Computed values

Within PBEsol (partly with r2SCAN force constants) + T-matrix and Boltzmann transport, arsenic incorporated on the silicon sublattice in 4H-carborundum in P6_3mc, No. 186 (4H phase, silicon k position, q = +1, 1×10²⁶ defects/m³, no scattering by free electrons or holes) (remark: the same calculation in r2SCAN missed its lab check on dopants that give free carriers; the defect's scattering is probably a little low) is found to have a mean phonon-defect scattering rate τ⁻¹ at 2 THz from the force-constant perturbation V_K alone of 0.0034 ns⁻¹, a mean phonon-defect scattering rate τ⁻¹ at 3 THz from the force-constant perturbation V_K alone of 0.022 ns⁻¹, a mean phonon-defect scattering rate τ⁻¹ at 4 THz from the force-constant perturbation V_K alone of 0.075 ns⁻¹, a mean phonon-defect scattering rate τ⁻¹ at 6 THz from the force-constant perturbation V_K alone of 0.42 ns⁻¹, a mean phonon-defect scattering rate τ⁻¹ at 8 THz from the force-constant perturbation V_K alone of 2.8 ns⁻¹ and a mean phonon-defect scattering rate τ⁻¹ at 12 THz from the force-constant perturbation V_K alone of 3.7 ns⁻¹.
Within r2SCAN + T-matrix and Boltzmann transport, carbon incorporated on the oxygen sublattice in rocksalt magnesium monoxide (1×10^20 uncharged defects per cm³, each with 2 unpaired electrons) (remark: this method missed its lab check; leaves out scattering by the defect's spin or reorientation; the change in the bonds probably reaches beyond the atoms calculated) is found to have a mean phonon-defect scattering rate τ⁻¹ at 2 THz from the force-constant perturbation V_K alone of 0.40 ns⁻¹, a mean phonon-defect scattering rate τ⁻¹ at 3 THz from the force-constant perturbation V_K alone of 2.2 ns⁻¹, a mean phonon-defect scattering rate τ⁻¹ at 4 THz from the force-constant perturbation V_K alone of 8.0 ns⁻¹, a mean phonon-defect scattering rate τ⁻¹ at 6 THz from the force-constant perturbation V_K alone of 45 ns⁻¹, a mean phonon-defect scattering rate τ⁻¹ at 8 THz from the force-constant perturbation V_K alone of 77 ns⁻¹ and a mean phonon-defect scattering rate τ⁻¹ at 12 THz from the force-constant perturbation V_K alone of 110 ns⁻¹.
Cu on B's site in BN in F-43m (charge -2, no free-carrier scattering, 1e20 defects/cm³) was studied in PBEsol (partly with r2SCAN force constants) + T-matrix and Boltzmann transport (remark: the same calculation in r2SCAN missed its lab check on dopants that give free carriers; the defect's scattering is probably a little low; from a small supercell, whose images affect the defect strongly), where its mean phonon-defect scattering rate τ⁻¹ at 3 THz from the force-constant perturbation V_K alone equals 0.094 ns⁻¹, its mean phonon-defect scattering rate τ⁻¹ at 4 THz from the force-constant perturbation V_K alone equals 0.31 ns⁻¹, its mean phonon-defect scattering rate τ⁻¹ at 6 THz from the force-constant perturbation V_K alone equals 1.8 ns⁻¹, its mean phonon-defect scattering rate τ⁻¹ at 8 THz from the force-constant perturbation V_K alone equals 7.9 ns⁻¹, its mean phonon-defect scattering rate τ⁻¹ at 12 THz from the force-constant perturbation V_K alone equals 170 ns⁻¹ and its mean phonon-defect scattering rate τ⁻¹ at 16 THz from the force-constant perturbation V_K alone equals 150 ns⁻¹.
Within PBEsol (partly with r2SCAN force constants) + T-matrix and Boltzmann transport, an iron interstitial in cubic diamond (carbon) (1×10^20 uncharged defects per cm³, each with 2 unpaired electrons) (remark: the same calculation in r2SCAN missed its lab check; leaves out scattering by the defect's spin or reorientation; from a small supercell, whose images affect the defect strongly) is found to have a mean phonon-defect scattering rate τ⁻¹ at 4 THz from the force-constant perturbation V_K alone of 1.9 ns⁻¹, a mean phonon-defect scattering rate τ⁻¹ at 6 THz from the force-constant perturbation V_K alone of 13 ns⁻¹, a mean phonon-defect scattering rate τ⁻¹ at 8 THz from the force-constant perturbation V_K alone of 66 ns⁻¹, a mean phonon-defect scattering rate τ⁻¹ at 12 THz from the force-constant perturbation V_K alone of 270 ns⁻¹, a mean phonon-defect scattering rate τ⁻¹ at 16 THz from the force-constant perturbation V_K alone of 210 ns⁻¹ and a mean phonon-defect scattering rate τ⁻¹ at 24 THz from the force-constant perturbation V_K alone of 190 ns⁻¹.
Within PBEsol (partly with r2SCAN force constants) + T-matrix and Boltzmann transport, boron incorporated on the gallium sublattice in zincblende gallium(III) antimonide (N_defect = 1E+20 cm-3, zero defect charge) (remark: the same calculation in r2SCAN missed its lab check; the host's gap nearly or wholly closes in this functional) is found to have a mean phonon-defect scattering rate τ⁻¹ at 0.5 THz from the force-constant perturbation V_K alone of 0.035 ns⁻¹, a mean phonon-defect scattering rate τ⁻¹ at 1 THz from the force-constant perturbation V_K alone of 1.1 ns⁻¹, a mean phonon-defect scattering rate τ⁻¹ at 1.5 THz from the force-constant perturbation V_K alone of 22 ns⁻¹, a mean phonon-defect scattering rate τ⁻¹ at 2 THz from the force-constant perturbation V_K alone of 54 ns⁻¹ and a mean phonon-defect scattering rate τ⁻¹ at 3 THz from the force-constant perturbation V_K alone of 2.9 ns⁻¹.
Within HSE06 (partly with r2SCAN force constants) + T-matrix and Boltzmann transport, Zr on Al's site in zinc-blende AlP in F-43m (charge +1, no free-carrier scattering, 1e20 defects/cm³) (remark: the same calculation in r2SCAN missed its lab check on dopants that give free carriers; the defect's scattering is probably a little low; from a small supercell, whose images affect the defect strongly) is found to have a mean phonon-defect scattering rate τ⁻¹ at 1 THz from the force-constant perturbation V_K alone of 0.25 ns⁻¹, a mean phonon-defect scattering rate τ⁻¹ at 1.5 THz from the force-constant perturbation V_K alone of 1.4 ns⁻¹, a mean phonon-defect scattering rate τ⁻¹ at 2 THz from the force-constant perturbation V_K alone of 5.6 ns⁻¹, a mean phonon-defect scattering rate τ⁻¹ at 3 THz from the force-constant perturbation V_K alone of 74 ns⁻¹, a mean phonon-defect scattering rate τ⁻¹ at 4 THz from the force-constant perturbation V_K alone of 99 ns⁻¹ and a mean phonon-defect scattering rate τ⁻¹ at 6 THz from the force-constant perturbation V_K alone of 48 ns⁻¹.
Within HSE06 (partly with r2SCAN force constants) + T-matrix and Boltzmann transport, carbon incorporated on the aluminum sublattice in wurtzite aluminium nitride in P6_3mc, No. 186 (1E20 defects/cm3 of charge -1, C relaxes away from the ideal site, phonon scattering by carriers not included) (remark: the same calculation in r2SCAN missed its lab check on dopants that give free carriers; the defect's scattering is probably a little low) is found to have a mean phonon-defect scattering rate τ⁻¹ at 2 THz from the force-constant perturbation V_K alone of 0.39 ns⁻¹, a mean phonon-defect scattering rate τ⁻¹ at 3 THz from the force-constant perturbation V_K alone of 2.3 ns⁻¹, a mean phonon-defect scattering rate τ⁻¹ at 4 THz from the force-constant perturbation V_K alone of 8.9 ns⁻¹, a mean phonon-defect scattering rate τ⁻¹ at 6 THz from the force-constant perturbation V_K alone of 120 ns⁻¹, a mean phonon-defect scattering rate τ⁻¹ at 8 THz from the force-constant perturbation V_K alone of 130 ns⁻¹ and a mean phonon-defect scattering rate τ⁻¹ at 12 THz from the force-constant perturbation V_K alone of 130 ns⁻¹.
Within r2SCAN + T-matrix and Boltzmann transport, phosphorus incorporated on the indium sublattice in IGZO in R3m, No. 160 (ordered structure, +2 charge state, defect concentration 1×10²⁰ cm⁻³, electron-phonon scattering neglected) (remark: this method missed its lab check on dopants that give free carriers; the defect's scattering is probably a little low; the real, disordered material conducts heat much less well) is found to have a mean phonon-defect scattering rate τ⁻¹ at 0.5 THz from the force-constant perturbation V_K alone of 0.021 ns⁻¹, a mean phonon-defect scattering rate τ⁻¹ at 1 THz from the force-constant perturbation V_K alone of 0.34 ns⁻¹, a mean phonon-defect scattering rate τ⁻¹ at 1.5 THz from the force-constant perturbation V_K alone of 1.9 ns⁻¹, a mean phonon-defect scattering rate τ⁻¹ at 2 THz from the force-constant perturbation V_K alone of 8.2 ns⁻¹, a mean phonon-defect scattering rate τ⁻¹ at 3 THz from the force-constant perturbation V_K alone of 84 ns⁻¹ and a mean phonon-defect scattering rate τ⁻¹ at 4 THz from the force-constant perturbation V_K alone of 89 ns⁻¹.